First-principles data

Task: estimate the DFT (r2SCAN) result for t-phase HfO2 (space group P42/nmc) with 12.5 cation% Al and 6.25 cation% Mo (stress-free, one quasi-random Hf26Al4Mo2O64 cell) (remark: not checked against measurements; the tetragonal cell is distorted, and is tetragonal only on average).
Answer: short lattice constant of the pseudocubic cell 5.015 angstrom, median of the three pseudocubic lattice parameters 5.040 angstrom and longest pseudocubic lattice constant 5.223 angstrom

Task: estimate the DFT-LDA result for Be-doped antipolar orthorhombic Pbca ZrO2 with 3.12% Be on the cation sites and 1.56% charge-compensating O vacancies on the O sites (clamped to the polar phase's (001) plane at +2% biaxial strain, in its own lowest orientation, one quasi-random Zr31BeO63 cell) (remark: not checked against measurements).
Answer: short lattice constant of the pseudocubic cell 4.893 angstrom, median of the three pseudocubic lattice parameters 5.135 angstrom and longest pseudocubic lattice constant 5.312 angstrom

Task: estimate the r²SCAN+rVV10 result for C-doped monoclinic HfO2 (P21/c) with C on 3.12% of anion sites and charge-compensating vacancies on 3.12% of O sites (stress-free, Hf32C2O60 cell) (remark: not checked against measurements).
Answer: short lattice constant of the pseudocubic cell 5.120 angstrom, median of the three pseudocubic lattice parameters 5.175 angstrom and longest pseudocubic lattice constant 5.302 angstrom

Q: What does DFT (r2SCAN) give for Pca2₁ Hf0.5Zr0.5O2 with 12.5% Ti on the cation sites (clamped to the polar phase's (111) plane at 0% biaxial strain, in its own lowest orientation, one quasi-random Hf14Zr14Ti4O64 cell) (remark: not checked against measurements)?
A: The short lattice constant of the pseudocubic cell is 5.001 angstrom, the median of the three pseudocubic lattice parameters is 5.053 angstrom and the longest pseudocubic lattice constant is 5.272 angstrom.

Q: What does DFT-LDA give for m-Hf0.5Zr0.5O2 (space group P21/c) with substitutional La at 3.12% of cation sites and H at 1.56% of anion sites (stress-free, one quasi-random Zr16Hf15LaO63H cell) (remark: not checked against measurements)?
A: The short lattice constant of the pseudocubic cell is 5.086 angstrom, the median of the three pseudocubic lattice parameters is 5.173 angstrom and the longest pseudocubic lattice constant is 5.236 angstrom.

Q: What does DFT (r2SCAN) give for t-phase Hf0.5Zr0.5O2 (space group P42/nmc) with 6.25 cation% Al and 6.25 cation% P (stress-free, one quasi-random Hf14Zr14Al2P2O64 cell) (remark: not checked against measurements; the tetragonal cell is distorted, and is tetragonal only on average)?
A: The short lattice constant of the pseudocubic cell is 5.043 angstrom, the median of the three pseudocubic lattice parameters is 5.073 angstrom and the longest pseudocubic lattice constant is 5.216 angstrom.

Task: estimate the DFT (r2SCAN) result for polar orthorhombic (Pca21) HfO2 with N on 3.12% of the anion sites and compensating vacancies on 1.56% of the O sites (clamped to the polar phase's (111) plane at +2% biaxial strain, in its own lowest orientation, Hf32O61N2 cell) (remark: not checked against measurements).
Answer: short lattice constant of the pseudocubic cell 5.075 angstrom, median of the three pseudocubic lattice parameters 5.104 angstrom and longest pseudocubic lattice constant 5.302 angstrom

Q: What does DFT (PBEsol) give for HfO2 in the orthorhombic Pbcn structure with 6.25% Eu on the cation sublattice and 1.56% charge-compensating vacancies on the O sublattice (stress-free, one quasi-random Hf30Eu2O63 cell) (remark: not checked against measurements)?
A: The short lattice constant of the pseudocubic cell is 4.965 angstrom, the median of the three pseudocubic lattice parameters is 5.200 angstrom and the longest pseudocubic lattice constant is 5.652 angstrom.

Q: What does r²SCAN+rVV10 give for (Y,W)-codoped HfO2 in the non-polar Pbcn phase, with Y on 12.5% and W on 6.25% of cation sites (stress-free, one quasi-random Hf26Y4W2O64 cell) (remark: not checked against measurements)?
A: The short lattice constant of the pseudocubic cell is 4.947 angstrom, the median of the three pseudocubic lattice parameters is 5.216 angstrom and the longest pseudocubic lattice constant is 5.722 angstrom.

Task: estimate the DFT (PBEsol) result for antipolar orthorhombic (Pbca) ZrO2 (clamped to the polar phase's (101) plane at +1% biaxial strain, in its own lowest orientation) (remark: not checked against measurements).
Answer: short lattice constant of the pseudocubic cell 5.043 angstrom, median of the three pseudocubic lattice parameters 5.101 angstrom and longest pseudocubic lattice constant 5.269 angstrom

Task: estimate the DFT-LDA result for La-doped antipolar orthorhombic Pbca ZrO2 with 6.25% La on the cation sites and 1.56% charge-compensating O vacancies on the O sites (clamped to the polar phase's (111) plane at +2% biaxial strain, in its own lowest orientation, one quasi-random Zr30La2O63 cell) (remark: not checked against measurements).
Answer: short lattice constant of the pseudocubic cell 5.062 angstrom, median of the three pseudocubic lattice parameters 5.106 angstrom and longest pseudocubic lattice constant 5.271 angstrom

Task: estimate the DFT-LDA result for polar orthorhombic (Pca21) Hf0.5Zr0.5O2 (clamped to the polar phase's (101) plane at 0% biaxial strain, in its own lowest orientation, one quasi-random Hf16Zr16O64 cell) (remark: not checked against measurements).
Answer: short lattice constant of the pseudocubic cell 4.997 angstrom, median of the three pseudocubic lattice parameters 5.013 angstrom and longest pseudocubic lattice constant 5.197 angstrom

Q: What does DFT (r2SCAN) give for antipolar orthorhombic (Pbca) HfO2 with Gd on 6.25% of the cation sites and compensating vacancies on 1.56% of the O sites (clamped to the polar phase's (001) plane at -2% biaxial strain, in its own lowest orientation, one quasi-random Hf30Gd2O63 cell) (remark: not checked against measurements)?
A: The short lattice constant of the pseudocubic cell is 4.948 angstrom, the median of the three pseudocubic lattice parameters is 5.162 angstrom and the longest pseudocubic lattice constant is 5.265 angstrom.